Task: estimate the r²SCAN result for a neutral Ta vacancy (site 4 of 5) in Ta5VCN5 (P3m1) (48-atom cell, from the pure elements).
Answer: E_form 3.93 eV